Relaxed structures from a DFT study of the reaction Si2H6(g) + H* → Si2H5* + H2(g) (exchange with a surface group; the molecule's Si atom gives one of its own H atoms to the leaving group, and takes the surface's) at a surface Ge atom on H-covered Ge(001)-2×1

They can include metastable forms and reference structures, such as a clean host or a free molecule. Learned potentials proposed many of the starting structures, and made any amorphous part.

A slab (Ge112H48), relaxed in r2SCAN+rVV10 with the first 64 atoms held:
160
Lattice="16.001 0 0 0 16.001 0 0 0 32.5" pbc="T T F"
H 2 0.829 6
H 6 0.829 6
H 10.001 0.829 6
H 14.001 0.829 6
H 2 3.171 6
H 6 3.171 6
H 10.001 3.171 6
H 14.001 3.171 6
H 2 4.829 6
H 6 4.829 6
H 10.001 4.829 6
H 14.001 4.829 6
H 2 7.171 6
H 6 7.171 6
H 10.001 7.171 6
H 14.001 7.171 6
H 2 8.83 6
H 6 8.83 6
H 10.001 8.83 6
H 14.001 8.83 6
H 2 11.172 6
H 6 11.172 6
H 10.001 11.172 6
H 14.001 11.172 6
H 2 12.83 6
H 6 12.83 6
H 10.001 12.83 6
H 14.001 12.83 6
H 2 15.172 6
H 6 15.172 6
H 10.001 15.172 6
H 14.001 15.172 6
Ge 2 2 7
Ge 6 2 7
Ge 10.001 2 7
Ge 14.001 2 7
Ge 2 6 7
Ge 6 6 7
Ge 10.001 6 7
Ge 14.001 6 7
Ge 2 10.001 7
Ge 6 10.001 7
Ge 10.001 10.001 7
Ge 14.001 10.001 7
Ge 2 14.001 7
Ge 6 14.001 7
Ge 10.001 14.001 7
Ge 14.001 14.001 7
Ge 0 2 8.414
Ge 4 2 8.414
Ge 8.001 2 8.414
Ge 12.001 2 8.414
Ge 0 6 8.414
Ge 4 6 8.414
Ge 8.001 6 8.414
Ge 12.001 6 8.414
Ge 0 10.001 8.414
Ge 4 10.001 8.414
Ge 8.001 10.001 8.414
Ge 12.001 10.001 8.414
Ge 0 14.001 8.414
Ge 4 14.001 8.414
Ge 8.001 14.001 8.414
Ge 12.001 14.001 8.414
Ge 4.032 0 9.822
Ge 7.969 0 9.822
Ge 12.032 0 9.822
Ge 15.97 0 9.822
Ge 4.031 4 9.822
Ge 7.969 4 9.822
Ge 12.032 4 9.822
Ge 15.969 4 9.822
Ge 4.031 8 9.822
Ge 7.969 8.001 9.822
Ge 12.032 8 9.822
Ge 15.97 8.001 9.822
Ge 4.031 12.001 9.822
Ge 7.969 12.001 9.822
Ge 12.032 12.001 9.822
Ge 15.969 12.001 9.822
Ge 2 0 11.149
Ge 10 0 11.149
Ge 2 4 11.149
Ge 10 4 11.149
Ge 2 8 11.149
Ge 10 8.001 11.149
Ge 2 12.001 11.149
Ge 10 12.001 11.149
Ge 6 0 11.32
Ge 14.001 0 11.32
Ge 6 4 11.32
Ge 14.001 4 11.32
Ge 6 8 11.32
Ge 14.001 8 11.32
Ge 6 12.001 11.32
Ge 14.001 12.001 11.32
Ge 2 2 12.512
Ge 10 2 12.512
Ge 2 6 12.512
Ge 10 6 12.512
Ge 2 10.001 12.512
Ge 10 10.001 12.512
Ge 2 14.001 12.512
Ge 10 14.001 12.512
Ge 6 2 12.782
Ge 14.001 2 12.782
Ge 6 6 12.782
Ge 14 6 12.782
Ge 6 10.001 12.782
Ge 14 10.001 12.782
Ge 6 14.001 12.782
Ge 14 14.001 12.782
Ge 0.118 2 14.071
Ge 3.882 2 14.072
Ge 8.118 2.001 14.072
Ge 11.882 2 14.072
Ge 0.118 6 14.072
Ge 3.882 6 14.071
Ge 8.118 6.001 14.071
Ge 11.882 6 14.072
Ge 0.118 10.001 14.071
Ge 3.882 10 14.072
Ge 8.118 10.001 14.072
Ge 11.882 10.001 14.072
Ge 0.118 14.001 14.071
Ge 3.882 14 14.072
Ge 8.118 14.001 14.072
Ge 11.882 14.001 14.072
Ge 0.752 0 15.332
Ge 3.247 0 15.332
Ge 8.753 0 15.332
Ge 11.248 0 15.333
Ge 0.752 4 15.332
Ge 3.247 4 15.332
Ge 8.753 4.001 15.332
Ge 11.248 4 15.332
Ge 0.752 8 15.332
Ge 3.247 8 15.332
Ge 8.752 8.001 15.332
Ge 11.248 8.001 15.333
Ge 0.752 12.001 15.332
Ge 3.247 12 15.333
Ge 8.753 12.001 15.332
Ge 11.248 12.001 15.333
H 0.216 -0.001 16.774
H 3.783 0 16.775
H 8.217 -0.001 16.775
H 11.784 0 16.775
H 0.216 3.999 16.774
H 3.783 4.001 16.775
H 8.218 4 16.775
H 11.784 4.001 16.775
H 0.216 8 16.774
H 3.783 8.001 16.775
H 8.217 8 16.774
H 11.783 8.001 16.775
H 0.216 12 16.774
H 3.783 12.001 16.775
H 8.217 12 16.774
H 11.784 12.001 16.775

A slab (Ge112H54Si2), relaxed in r2SCAN+rVV10 with the first 64 atoms held:
168
Lattice="16.001 0 0 0 16.001 0 0 0 32.5" pbc="T T F"
H 2 0.829 6
H 6 0.829 6
H 10.001 0.829 6
H 14.001 0.829 6
H 2 3.171 6
H 6 3.171 6
H 10.001 3.171 6
H 14.001 3.171 6
H 2 4.829 6
H 6 4.829 6
H 10.001 4.829 6
H 14.001 4.829 6
H 2 7.171 6
H 6 7.171 6
H 10.001 7.171 6
H 14.001 7.171 6
H 2 8.83 6
H 6 8.83 6
H 10.001 8.83 6
H 14.001 8.83 6
H 2 11.172 6
H 6 11.172 6
H 10.001 11.172 6
H 14.001 11.172 6
H 2 12.83 6
H 6 12.83 6
H 10.001 12.83 6
H 14.001 12.83 6
H 2 15.172 6
H 6 15.172 6
H 10.001 15.172 6
H 14.001 15.172 6
Ge 2 2 7
Ge 6 2 7
Ge 10.001 2 7
Ge 14.001 2 7
Ge 2 6 7
Ge 6 6 7
Ge 10.001 6 7
Ge 14.001 6 7
Ge 2 10.001 7
Ge 6 10.001 7
Ge 10.001 10.001 7
Ge 14.001 10.001 7
Ge 2 14.001 7
Ge 6 14.001 7
Ge 10.001 14.001 7
Ge 14.001 14.001 7
Ge 0 2 8.414
Ge 4 2 8.414
Ge 8.001 2 8.414
Ge 12.001 2 8.414
Ge 0 6 8.414
Ge 4 6 8.414
Ge 8.001 6 8.414
Ge 12.001 6 8.414
Ge 0 10.001 8.414
Ge 4 10.001 8.414
Ge 8.001 10.001 8.414
Ge 12.001 10.001 8.414
Ge 0 14.001 8.414
Ge 4 14.001 8.414
Ge 8.001 14.001 8.414
Ge 12.001 14.001 8.414
Ge 4.032 0 9.823
Ge 7.969 0 9.823
Ge 12.031 0 9.822
Ge 15.97 0 9.822
Ge 4.033 4 9.823
Ge 7.968 4.001 9.823
Ge 12.031 3.999 9.82
Ge 15.97 3.999 9.82
Ge 4.032 8 9.824
Ge 7.969 8.001 9.824
Ge 12.031 8 9.822
Ge 15.97 8.001 9.822
Ge 4.033 12 9.823
Ge 7.968 12.001 9.823
Ge 12.031 12.001 9.82
Ge 15.971 12.002 9.82
Ge 2 0 11.15
Ge 10 0 11.15
Ge 2 3.999 11.148
Ge 10 3.999 11.148
Ge 10 8.001 11.15
Ge 2 12.002 11.148
Ge 10 12.002 11.147
Ge 2 8 11.15
Ge 6 0 11.323
Ge 14.001 0 11.319
Ge 6 4.003 11.325
Ge 14 3.996 11.314
Ge 6 8.001 11.324
Ge 14.001 8 11.317
Ge 6 11.998 11.325
Ge 14.001 12.004 11.314
Ge 2 2 12.513
Ge 10 2.001 12.513
Ge 2 5.998 12.511
Ge 10 5.998 12.511
Ge 2 10.003 12.511
Ge 10 10.003 12.511
Ge 2 14.001 12.513
Ge 10 14.001 12.513
Ge 6 2.001 12.786
Ge 14.001 2 12.781
Ge 6 6.004 12.792
Ge 14 5.994 12.771
Ge 6 9.997 12.792
Ge 14.001 10.007 12.771
Ge 6 14 12.786
Ge 14.001 14.001 12.78
Ge 0.117 2 14.071
Ge 3.881 2.001 14.075
Ge 8.119 2.002 14.075
Ge 11.883 2 14.071
Ge 0.111 5.993 14.062
Ge 3.878 5.998 14.078
Ge 8.122 5.999 14.078
Ge 11.889 5.993 14.062
Ge 0.111 10.007 14.062
Ge 3.878 10.002 14.078
Ge 8.123 10.003 14.078
Ge 11.889 10.008 14.062
Ge 0.117 14.001 14.071
Ge 3.881 13.999 14.074
Ge 8.12 14 14.075
Ge 11.884 14.001 14.071
Ge 0.751 0 15.332
Ge 3.246 -0.001 15.334
Ge 8.754 0 15.334
Ge 11.25 0 15.332
Ge 0.748 4 15.332
Ge 3.243 3.999 15.339
Ge 8.756 4 15.339
Ge 11.252 4 15.333
Ge 0.722 8 15.316
Ge 3.21 8 15.317
Ge 8.79 8.001 15.317
Ge 11.278 8.001 15.316
Ge 0.748 12.001 15.332
Ge 3.243 12.001 15.339
Ge 8.757 12.002 15.339
Ge 11.252 12.001 15.333
H 6 9.7 16.541
H 6 6.295 16.588
H 0.213 -0.001 16.774
H 3.78 0 16.776
H 8.22 0 16.777
H 11.787 0 16.774
H 0.207 4.002 16.772
H 3.778 4 16.781
H 8.222 3.999 16.782
H 11.793 4.003 16.773
H 0.195 8 16.761
H 3.699 7.999 16.778
H 8.301 8.001 16.778
H 11.804 8.001 16.762
H 0.207 11.997 16.772
H 3.778 12.003 16.781
H 8.222 12.002 16.78
H 11.793 11.999 16.773
Si 5.998 9.192 17.94
Si 6.003 6.843 17.972
H 4.789 9.725 18.621
H 7.201 9.731 18.627
H 4.8 6.325 18.675
H 7.211 6.329 18.668

A slab (Ge112H54Si2), relaxed in r2SCAN+rVV10 with the first 64 atoms held:
168
Lattice="16.001 0 0 0 16.001 0 0 0 32.5" pbc="T T F"
H 2 0.829 6
H 6 0.829 6
H 10.001 0.829 6
H 14.001 0.829 6
H 2 3.171 6
H 6 3.171 6
H 10.001 3.171 6
H 14.001 3.171 6
H 2 4.829 6
H 6 4.829 6
H 10.001 4.829 6
H 14.001 4.829 6
H 2 7.171 6
H 6 7.171 6
H 10.001 7.171 6
H 14.001 7.171 6
H 2 8.83 6
H 6 8.83 6
H 10.001 8.83 6
H 14.001 8.83 6
H 2 11.172 6
H 6 11.172 6
H 10.001 11.172 6
H 14.001 11.172 6
H 2 12.83 6
H 6 12.83 6
H 10.001 12.83 6
H 14.001 12.83 6
H 2 15.172 6
H 6 15.172 6
H 10.001 15.172 6
H 14.001 15.172 6
Ge 2 2 7
Ge 6 2 7
Ge 10.001 2 7
Ge 14.001 2 7
Ge 2 6 7
Ge 6 6 7
Ge 10.001 6 7
Ge 14.001 6 7
Ge 2 10.001 7
Ge 6 10.001 7
Ge 10.001 10.001 7
Ge 14.001 10.001 7
Ge 2 14.001 7
Ge 6 14.001 7
Ge 10.001 14.001 7
Ge 14.001 14.001 7
Ge 0 2 8.414
Ge 4 2 8.414
Ge 8.001 2 8.414
Ge 12.001 2 8.414
Ge 0 6 8.414
Ge 4 6 8.414
Ge 8.001 6 8.414
Ge 12.001 6 8.414
Ge 0 10.001 8.414
Ge 4 10.001 8.414
Ge 8.001 10.001 8.414
Ge 12.001 10.001 8.414
Ge 0 14.001 8.414
Ge 4 14.001 8.414
Ge 8.001 14.001 8.414
Ge 12.001 14.001 8.414
Ge 4.03 -0.001 9.821
Ge 7.969 0 9.822
Ge 12.034 -0.001 9.821
Ge 15.97 0 9.822
Ge 4.031 4.001 9.823
Ge 7.969 4.001 9.824
Ge 12.031 4.001 9.823
Ge 15.969 4.001 9.823
Ge 4.031 8 9.823
Ge 7.969 8 9.824
Ge 12.031 7.999 9.823
Ge 15.969 8 9.824
Ge 4.03 12.001 9.822
Ge 7.969 12.001 9.822
Ge 12.034 12.001 9.82
Ge 15.97 12.001 9.822
Ge 2 0 11.15
Ge 10.003 12.004 11.145
Ge 10.003 15.999 11.145
Ge 2 4 11.151
Ge 10 4.003 11.151
Ge 2 7.999 11.151
Ge 10 7.998 11.151
Ge 2 12 11.15
Ge 5.998 -0.001 11.318
Ge 14.001 0 11.32
Ge 6 4.003 11.323
Ge 14 4.001 11.321
Ge 5.999 7.999 11.322
Ge 14 7.999 11.322
Ge 5.998 12.002 11.318
Ge 14.002 12.001 11.319
Ge 2 2 12.513
Ge 10.006 1.997 12.505
Ge 2 5.999 12.516
Ge 9.996 6 12.522
Ge 2.001 10 12.514
Ge 10.006 10.004 12.504
Ge 2 14 12.513
Ge 10 14.001 12.511
Ge 5.996 1.998 12.777
Ge 14.001 2 12.783
Ge 5.999 6.002 12.791
Ge 13.998 5.999 12.787
Ge 5.997 10.002 12.779
Ge 14.002 10.001 12.781
Ge 5.999 14.001 12.782
Ge 14.001 14.001 12.783
Ge 0.118 2 14.073
Ge 3.882 1.999 14.074
Ge 8.119 1.993 14.053
Ge 11.883 1.999 14.072
Ge 0.116 5.999 14.073
Ge 3.881 5.999 14.08
Ge 8.114 6.002 14.089
Ge 11.88 5.999 14.08
Ge 0.117 10.001 14.072
Ge 3.882 9.999 14.076
Ge 8.12 10.009 14.054
Ge 11.884 10.003 14.07
Ge 0.118 14.001 14.072
Ge 3.882 14 14.073
Ge 8.118 14.002 14.071
Ge 11.882 14.001 14.072
Ge 0.752 -0.001 15.334
Ge 3.247 -0.001 15.334
Ge 8.751 0.003 15.328
Ge 11.246 0 15.333
Ge 0.751 3.999 15.335
Ge 3.247 3.998 15.338
Ge 8.75 3.983 15.321
Ge 11.244 3.995 15.339
Ge 0.748 8 15.333
Ge 3.242 8 15.337
Ge 8.757 8.02 15.321
Ge 11.251 8.005 15.335
Ge 0.752 12.001 15.334
Ge 3.247 12 15.335
Ge 8.752 12 15.329
Ge 11.247 12.001 15.332
H 6.184 5.956 16.695
H 3.783 0 16.776
H 8.211 0.01 16.769
H 11.78 0.001 16.776
H 8.193 3.926 16.754
H 0.213 3.997 16.776
H 3.78 3.994 16.781
H 11.772 3.991 16.784
H 0.211 8.002 16.774
H 3.768 8.001 16.783
H 11.779 8.011 16.78
H 8.219 8.078 16.761
H 0.215 12.001 16.775
H 3.783 12.002 16.777
H 8.212 11.991 16.769
H 11.781 12.001 16.775
H 0.216 15.999 16.775
H 9.54 6.047 17.94
Si 6.339 6.292 18.136
H 6.064 7.741 18.313
H 5.319 5.527 18.903
Si 8.479 5.775 18.946
H 8.563 4.346 19.34
H 8.75 6.61 20.146

A slab (Ge112H54Si2), relaxed in r2SCAN+rVV10 with the first 64 atoms held:
168
Lattice="16.001 0 0 0 16.001 0 0 0 32.5" pbc="T T F"
H 2 0.829 6
H 6 0.829 6
H 10.001 0.829 6
H 14.001 0.829 6
H 2 3.171 6
H 6 3.171 6
H 10.001 3.171 6
H 14.001 3.171 6
H 2 4.829 6
H 6 4.829 6
H 10.001 4.829 6
H 14.001 4.829 6
H 2 7.171 6
H 6 7.171 6
H 10.001 7.171 6
H 14.001 7.171 6
H 2 8.83 6
H 6 8.83 6
H 10.001 8.83 6
H 14.001 8.83 6
H 2 11.172 6
H 6 11.172 6
H 10.001 11.172 6
H 14.001 11.172 6
H 2 12.83 6
H 6 12.83 6
H 10.001 12.83 6
H 14.001 12.83 6
H 2 15.172 6
H 6 15.172 6
H 10.001 15.172 6
H 14.001 15.172 6
Ge 2 2 7
Ge 6 2 7
Ge 10.001 2 7
Ge 14.001 2 7
Ge 2 6 7
Ge 6 6 7
Ge 10.001 6 7
Ge 14.001 6 7
Ge 2 10.001 7
Ge 6 10.001 7
Ge 10.001 10.001 7
Ge 14.001 10.001 7
Ge 2 14.001 7
Ge 6 14.001 7
Ge 10.001 14.001 7
Ge 14.001 14.001 7
Ge 0 2 8.414
Ge 4 2 8.414
Ge 8.001 2 8.414
Ge 12.001 2 8.414
Ge 0 6 8.414
Ge 4 6 8.414
Ge 8.001 6 8.414
Ge 12.001 6 8.414
Ge 0 10.001 8.414
Ge 4 10.001 8.414
Ge 8.001 10.001 8.414
Ge 12.001 10.001 8.414
Ge 0 14.001 8.414
Ge 4 14.001 8.414
Ge 8.001 14.001 8.414
Ge 12.001 14.001 8.414
Ge 4.031 0 9.822
Ge 7.969 0 9.822
Ge 12.033 -0.001 9.821
Ge 15.97 0 9.822
Ge 4.031 4.001 9.823
Ge 7.969 4.001 9.823
Ge 12.032 4.001 9.823
Ge 15.97 4.001 9.823
Ge 4.032 8 9.823
Ge 7.969 8 9.823
Ge 12.032 8 9.822
Ge 15.97 8.001 9.822
Ge 4.031 12.001 9.822
Ge 7.969 12.001 9.822
Ge 12.034 12.001 9.821
Ge 15.97 12.001 9.822
Ge 2 0 11.149
Ge 10.002 -0.001 11.146
Ge 10.001 4.002 11.15
Ge 2.001 8 11.15
Ge 10.001 7.999 11.149
Ge 2 12.001 11.149
Ge 10.002 12.003 11.146
Ge 2.001 4.002 11.151
Ge 6 0 11.32
Ge 14.001 -0.001 11.318
Ge 6 4.002 11.322
Ge 14.001 4.001 11.32
Ge 6 7.998 11.323
Ge 14.001 8.001 11.319
Ge 5.999 12.002 11.319
Ge 14.001 12.001 11.32
Ge 2.001 2 12.512
Ge 10.004 1.999 12.507
Ge 2.002 6.001 12.515
Ge 9.999 6.001 12.516
Ge 2 10.001 12.512
Ge 10.005 10.003 12.506
Ge 2 14.001 12.512
Ge 10.001 14.001 12.511
Ge 5.999 2.001 12.782
Ge 14.002 1.998 12.778
Ge 5.999 5.998 12.79
Ge 14 6.003 12.781
Ge 5.998 10.001 12.779
Ge 14.001 10.001 12.782
Ge 6 14.001 12.782
Ge 14.001 14.001 12.782
Ge 0.116 1.999 14.069
Ge 3.881 2 14.074
Ge 8.121 1.997 14.063
Ge 11.886 1.997 14.068
Ge 0.116 6.003 14.07
Ge 3.881 6 14.081
Ge 8.117 5.999 14.081
Ge 11.884 6.004 14.073
Ge 0.118 10.001 14.071
Ge 3.882 10 14.072
Ge 8.119 10.006 14.058
Ge 11.883 10.001 14.072
Ge 0.118 14.001 14.071
Ge 3.882 14.001 14.072
Ge 8.118 14.001 14.071
Ge 11.883 14.001 14.071
Ge 0.751 0 15.332
Ge 3.247 0 15.334
Ge 8.754 0.001 15.331
Ge 11.249 0 15.331
Ge 0.743 4 15.328
Ge 3.236 3.999 15.334
Ge 8.768 3.991 15.323
Ge 11.259 3.999 15.329
Ge 0.751 8.002 15.333
Ge 3.246 8.003 15.337
Ge 8.751 8.011 15.322
Ge 11.246 8.003 15.336
Ge 0.752 12.001 15.332
Ge 3.248 12.001 15.332
Ge 8.752 12 15.329
Ge 11.247 12.001 15.332
H 6.074 5.951 16.641
H 0.214 0.001 16.774
H 3.782 0 16.776
H 8.217 0.005 16.773
H 11.785 0.002 16.773
H 0.209 3.999 16.771
H 3.751 3.993 16.783
H 8.25 3.954 16.77
H 11.789 3.997 16.773
H 0.213 8.002 16.774
H 3.778 8.01 16.78
H 8.197 8.047 16.756
H 11.774 8.005 16.781
H 0.216 12.001 16.774
H 3.783 12.001 16.775
H 8.214 11.992 16.77
H 11.782 12.001 16.774
H 6.06 4.047 18.125
Si 6.133 5.529 18.067
H 9.296 5.994 18.303
H 4.944 6.083 18.767
Si 8.086 6.281 19.118
H 8.019 7.743 19.366
H 8.226 5.589 20.426

A slab (Ge112H52Si2), relaxed in r2SCAN+rVV10 with the first 64 atoms held:
166
Lattice="16.001 0 0 0 16.001 0 0 0 32.5" pbc="T T F"
H 2 0.829 6
H 6 0.829 6
H 10.001 0.829 6
H 14.001 0.829 6
H 2 3.171 6
H 6 3.171 6
H 10.001 3.171 6
H 14.001 3.171 6
H 2 4.829 6
H 6 4.829 6
H 10.001 4.829 6
H 14.001 4.829 6
H 2 7.171 6
H 6 7.171 6
H 10.001 7.171 6
H 14.001 7.171 6
H 2 8.83 6
H 6 8.83 6
H 10.001 8.83 6
H 14.001 8.83 6
H 2 11.172 6
H 6 11.172 6
H 10.001 11.172 6
H 14.001 11.172 6
H 2 12.83 6
H 6 12.83 6
H 10.001 12.83 6
H 14.001 12.83 6
H 2 15.172 6
H 6 15.172 6
H 10.001 15.172 6
H 14.001 15.172 6
Ge 2 2 7
Ge 6 2 7
Ge 10.001 2 7
Ge 14.001 2 7
Ge 2 6 7
Ge 6 6 7
Ge 10.001 6 7
Ge 14.001 6 7
Ge 2 10.001 7
Ge 6 10.001 7
Ge 10.001 10.001 7
Ge 14.001 10.001 7
Ge 2 14.001 7
Ge 6 14.001 7
Ge 10.001 14.001 7
Ge 14.001 14.001 7
Ge 0 2 8.414
Ge 4 2 8.414
Ge 8.001 2 8.414
Ge 12.001 2 8.414
Ge 0 6 8.414
Ge 4 6 8.414
Ge 8.001 6 8.414
Ge 12.001 6 8.414
Ge 0 10.001 8.414
Ge 4 10.001 8.414
Ge 8.001 10.001 8.414
Ge 12.001 10.001 8.414
Ge 0 14.001 8.414
Ge 4 14.001 8.414
Ge 8.001 14.001 8.414
Ge 12.001 14.001 8.414
Ge 4.031 0 9.822
Ge 7.968 0 9.822
Ge 12.032 -0.001 9.822
Ge 15.969 0 9.822
Ge 4.031 4 9.823
Ge 7.969 4.001 9.823
Ge 12.031 4.001 9.823
Ge 15.968 4.001 9.824
Ge 4.031 8 9.822
Ge 7.968 8 9.822
Ge 12.034 8 9.82
Ge 15.971 8 9.823
Ge 4.031 12.001 9.822
Ge 7.97 12.001 9.822
Ge 12.035 12.002 9.82
Ge 15.969 12 9.823
Ge 2 -0.001 11.148
Ge 10 0 11.147
Ge 10.002 8 11.145
Ge 2 12 11.15
Ge 10.005 12.006 11.143
Ge 1.999 4 11.15
Ge 10 4.003 11.152
Ge 2.001 7.999 11.151
Ge 5.999 0 11.32
Ge 5.999 4.001 11.321
Ge 13.999 4.002 11.323
Ge 5.998 7.998 11.32
Ge 14.001 8.001 11.32
Ge 6 12.002 11.318
Ge 14.001 11.999 11.322
Ge 14 15.999 11.319
Ge 1.999 1.999 12.511
Ge 10.001 1.999 12.509
Ge 2.001 5.999 12.516
Ge 9.999 6.005 12.515
Ge 2.002 10 12.513
Ge 10.011 10.004 12.498
Ge 2 14 12.512
Ge 10 14.002 12.512
Ge 5.998 2 12.782
Ge 14 1.998 12.78
Ge 5.998 6 12.788
Ge 13.997 6.004 12.786
Ge 6 10 12.777
Ge 14 9.998 12.786
Ge 6 14.001 12.781
Ge 14 14 12.783
Ge 8.128 9.994 14.043
Ge 0.116 1.998 14.069
Ge 3.88 1.999 14.072
Ge 8.118 1.999 14.067
Ge 11.883 1.997 14.069
Ge 0.116 6.001 14.073
Ge 3.882 5.996 14.081
Ge 8.117 6.011 14.075
Ge 11.877 6.005 14.078
Ge 0.12 10 14.073
Ge 3.886 10.001 14.073
Ge 11.878 9.999 14.075
Ge 0.118 14 14.072
Ge 3.882 14 14.072
Ge 8.117 13.999 14.071
Ge 11.881 14 14.072
Ge 0.751 -0.001 15.332
Ge 3.247 -0.001 15.332
Ge 8.751 0 15.331
Ge 11.247 -0.001 15.332
Ge 0.745 3.998 15.33
Ge 3.239 3.994 15.337
Ge 8.756 4 15.323
Ge 11.249 3.998 15.328
Ge 0.753 8.001 15.335
Ge 3.249 8.002 15.335
Ge 11.229 8.003 15.344
Ge 0.754 12 15.333
Ge 3.25 12 15.334
Ge 8.746 11.99 15.321
Ge 11.241 12 15.332
Ge 8.725 8.012 15.362
H 5.824 5.753 16.72
H 0.215 -0.001 16.774
H 3.782 0 16.775
H 8.215 0.002 16.773
H 11.782 0.001 16.775
H 0.209 3.996 16.772
H 3.76 3.984 16.783
H 8.235 3.981 16.769
H 11.78 3.997 16.773
H 0.218 8.001 16.777
H 3.785 8.009 16.778
H 11.767 8.008 16.787
H 0.218 12 16.775
H 3.786 12 16.776
H 8.209 11.983 16.763
H 11.774 12 16.775
H 6.748 9.397 17.382
Si 7.648 8.213 17.486
Si 6.357 6.326 17.985
H 8.631 8.487 18.569
H 7.179 5.294 18.664
H 5.212 6.68 18.864
